Computed values

cubic HfRuCoAl (F-43m)
functional: HSE
bulk modulus B: 206 GPa

trigonal Pb2MgS2Se (P-3m1)
functional: OFR2
hole conductivity effective mass (directional harmonic mean): 0.249 m_e

rhombohedral BaBi2ZrO6 (R-3), at 4.5 GPa
functional: GGA-PBEsol
V/N: 16.2 Å^3/atom

monoclinic Zn2HgSe2Te (Cm)
functional: GGA-PBEsol
remark: doubtful: it relaxed to a cell whose proportions differ from the given one's by over 8%
c44: 17.26 GPa
Hill-averaged Poisson ratio: 0.337
speed of sound (longitudinal, polycrystalline): 3.468 km s⁻¹
aggregate shear-wave velocity VS: 1.721 km s⁻¹
Debye temperature from elastic constants: 193.7 K

sudovikovite (platinum diselenide), +0.75% shear strain between [11-20] and [0001]
functional: HSE06+D3(BJ)
remark: doubtful: it relaxed to a cell whose proportions differ from the given one's by over 8%
N(E) within ~0.2 eV of EF: 0.178 states/eV per atom
average electron speed at the Fermi level: 3.904 10⁵ m/s
strain-induced change in total energy: 0.196 meV atom⁻¹
shear stress: 0.466 GPa

tetragonal AgIn5S4Se4 (P-42m)
functional: r²SCAN
calculated minimum direct band gap: 0.864 eV

Mg5Si (P-62m)
functional: GGA-PBEsol
remark: doubtful
N(E) within ~0.2 eV of EF: 0.396 states/eV per atom

tetragonal FeNi3Al4 (P4/mmm), +2.4% biaxial strain in the (100) plane, other dimensions held
functional: PET-OMAD-S (machine-learned potential)
strain-induced change in total energy: 13.56 meV atom⁻¹
half-trace of the in-plane stress tensor (compression negative): 7.357 GPa

trigonal La2Ag3NiAl2 (P3m1)
functional: LDA
N(E) within ~0.2 eV of EF: 0.782 states/eV per atom

monoclinic SiSn (Cm), at 3 GPa
functional: r²SCAN
V/N: 25.8 Å^3/atom

PbCdSn2Se4 (C2/m)
functional: r2SCAN+rVV10
V/N: 26.4 Å^3/atom

TiAg3 (P63/mmc), +2% biaxial strain in the (0001) plane
functional: PBEsol+SOC
magnetic moment per atom: 0.23 μB/atom

rhombohedral Cd3PbSe4 (R3m)
functional: optB88-vdW
electron effective mass m*: 0.19 m_e

cubic BaTaO3 (Pm-3m)
functional: r²SCAN
room-temperature resistivity: 10.1 micro-ohm cm

α-bismuth, +3% uniaxial strain along [1-100]
functional: LDA
remark: doubtful: it relaxed to a cell whose proportions differ from the given one's by over 8%
N(E) within ~0.2 eV of EF: 0.085 states/eV per atom
strain-induced change in total energy: 0.187 meV atom⁻¹
longitudinal stress in uniaxial tension (+) or compression (−): -0.083 GPa

Cs2Be2Br5Cl (Cm)
functional: r²SCAN
static dielectric constant ε0: 5.5